DFT results

Zn2TeS in I-42d | DFT-r2SCAN | theoretical density 5.09 g/cm3 | energy above the lowest-energy combination of other phases 39 meV/atom | cohesive energy 2.78 eV/atom
Sn₃VMo₃SbO₁₆ in Cmm2, orthorhombic | DFT-r2SCAN | theoretical density 6.39 g/cm3 | energy above the lowest-energy combination of other phases 81 meV/atom | cohesive energy 5.24 eV/atom | DOS at the Fermi level 0.27 per eV per atom
NaTa₃N₄ in P6₃/mmc, hexagonal | DFT-r2SCAN | theoretical density 11.49 g/cm3 | energy above the lowest-energy combination of other phases 179 meV/atom | cohesive energy 6.57 eV/atom | DOS at the Fermi level 0.50 per eV per atom
Cr₂AuB₂ in I4̄m2, tetragonal | DFT-r2SCAN | theoretical density 10.33 g/cm3 | energy above the lowest-energy combination of other phases 89 meV/atom | cohesive energy 4.81 eV/atom | DOS at the Fermi level 0.29 per eV per atom
Er₂OS₂ in Pnma, orthorhombic | DFT-r2SCAN | theoretical density 7.34 g/cm3
Ti₂₁W₂O₄₈ in P222, orthorhombic | r2SCAN+U | theoretical density 4.27 g/cm3 | energy above the lowest-energy combination of other phases 20 meV/atom
Cs3TeF in Pm-3m | r2SCAN+rVV10 | theoretical density 4.70 g/cm3 | energy above the lowest-energy combination of other phases -50 meV/atom | cohesive energy 3.12 eV/atom
vanadium(V) oxide in Pnma, orthorhombic | r2SCAN+D4 | theoretical density 3.44 g/cm3 | energy above the lowest-energy combination of other phases 28 meV/atom; vs observed: V2O5 (Pmmn): density = 3.357 g/cm³
MgMo₃S₄ in P1, triclinic | r2SCAN+rVV10 | theoretical density 5.14 g/cm3 | energy above the lowest-energy combination of other phases -6 meV/atom | cohesive energy 5.00 eV/atom
Hf₄CN in P3̄m1, trigonal | DFT-r2SCAN | theoretical density 12.84 g/cm3 | cohesive energy 7.34 eV/atom | DOS at the Fermi level 0.703 per eV per atom
Gd₄PdGa₁₂ in Im3̄m, cubic | DFT-r2SCAN | theoretical density 8.16 g/cm3 | energy above the lowest-energy combination of other phases -6 meV/atom | cohesive energy 3.82 eV/atom | DOS at the Fermi level 0.19 per eV per atom
lead metastannate in R3̄, rhombohedral | DFT-r2SCAN | theoretical density 7.13 g/cm3 | energy above the lowest-energy combination of other phases 20 meV/atom | cohesive energy 4.54 eV/atom; vs observed: PbSnO3 (phase not stated): density = 8.1 g/cm³
germanium arsenide in R3m, rhombohedral | rev-vdW-DF2 | theoretical density 5.02 g/cm3 | energy above the lowest-energy combination of other phases 26 meV/atom | DOS at the Fermi level 0.07 per eV per atom; vs observed: GeAs (tetragonal high-pressure phase (distorted NaCl), quenched, I4mm): density = 6.1 g/cm³ (X-ray density)
KFe₁₀Ge₄As in P4/m, tetragonal | DFT-r2SCAN | theoretical density 6.60 g/cm3 | energy above the lowest-energy combination of other phases 174 meV/atom | cohesive energy 4.09 eV/atom | DOS at the Fermi level 0.48 per eV per atom
monoclinic lithium boron nitride | DFT-r2SCAN | theoretical density 1.78 g/cm3 | energy above the lowest-energy combination of other phases -203 meV/atom | cohesive energy 4.38 eV/atom; vs observed: density = 1.74 g/cm³ (β, monoclinic, experimental density)
HfTi₂C in Cmmm, orthorhombic | DFT-r2SCAN | theoretical density 7.61 g/cm3 | energy above the lowest-energy combination of other phases 77 meV/atom | cohesive energy 6.34 eV/atom | DOS at the Fermi level 0.72 per eV per atom
ordered Ge₀.₁Si₀.₉ in I4̄, tetragonal | DFT-r2SCAN | theoretical density 2.65 g/cm3 | energy above the lowest-energy combination of other phases 2 meV/atom | cohesive energy 4.59 eV/atom
Al₂SeO₆ in P4₂/mnm, tetragonal | DFT-r2SCAN | theoretical density 4.76 g/cm3 | cohesive energy 5.06 eV/atom
Ti₅C₄O₂ in C2/m, monoclinic | DFT-r2SCAN | theoretical density 4.50 g/cm3 | energy above the lowest-energy combination of other phases 153 meV/atom | cohesive energy 6.91 eV/atom | DOS at the Fermi level 0.08 per eV per atom
B4 zinc oxide | DFT-r2SCAN | theoretical density 5.72 g/cm3 | energy above the lowest-energy combination of other phases -971 meV/atom | cohesive energy 3.79 eV/atom; vs observed: density = 5.6 g/cm³ (zincite), cohesive energy = 174 kcal/mol
Ba₄Bi₂RhIrO₁₀ in C2, monoclinic | DFT-r2SCAN | theoretical density 8.00 g/cm3 | energy above the lowest-energy combination of other phases 74 meV/atom | cohesive energy 4.90 eV/atom
TmIr in Pm3̄m, cubic | DFT-r2SCAN | theoretical density 15.87 g/cm3 | energy above the lowest-energy combination of other phases -42 meV/atom | DOS at the Fermi level 0.25 per eV per atom
Ni₂Hf₃S₆ in P31m, trigonal | DFT-r2SCAN | theoretical density 7.06 g/cm3 | energy above the lowest-energy combination of other phases 18 meV/atom | cohesive energy 5.65 eV/atom
NaY2Au4 in I4/mmm | DFT-r2SCAN | theoretical density 10.57 g/cm3 | energy above the lowest-energy combination of other phases 60 meV/atom | cohesive energy 4.02 eV/atom | DOS at the Fermi level 0.50 per eV per atom
VF4 in C2/c | r2SCAN+U+rVV10 | theoretical density 3.22 g/cm3 | energy above the lowest-energy combination of other phases 20 meV/atom; vs observed: VF4 (hexagonal): density = 3.15 g/cm³
Th₃CN₂ in P3̄m1, trigonal | DFT-r2SCAN | theoretical density 11.29 g/cm3 | energy above the lowest-energy combination of other phases 1 meV/atom | cohesive energy 7.15 eV/atom | DOS at the Fermi level 0.37 per eV per atom
BaMgBeAl₂N₄ in I4/m, tetragonal | DFT-r2SCAN | theoretical density 4.40 g/cm3 | energy above the lowest-energy combination of other phases 88 meV/atom | cohesive energy 4.96 eV/atom
Ta₄C₃N in I4/mmm, tetragonal | DFT-r2SCAN | theoretical density 14.60 g/cm3 | energy above the lowest-energy combination of other phases 70 meV/atom | cohesive energy 8.22 eV/atom | DOS at the Fermi level 0.32 per eV per atom
BaW₄Al₂B₄ in I4̄2m, tetragonal | DFT-r2SCAN | theoretical density 8.55 g/cm3 | cohesive energy 6.22 eV/atom | DOS at the Fermi level 0.474 per eV per atom
KNi2Al2Ge2SbO12 in P-1 | r2SCAN+U | theoretical density 4.26 g/cm3 | energy above the lowest-energy combination of other phases 24 meV/atom
CsRb2MoO5 in I4/mcm | r2SCAN+U | theoretical density 4.13 g/cm3 | energy above the lowest-energy combination of other phases 65 meV/atom
antimony(III) telluride in P3̄c1, trigonal | r2SCAN+rVV10 | theoretical density 6.08 g/cm3 | energy above the lowest-energy combination of other phases 9 meV/atom | cohesive energy 2.74 eV/atom; vs observed: Sb2Te3 (R-3m): density = 6.5 g/cm³ (300 K), cohesive energy = 2.53 eV per atom (heats of formation)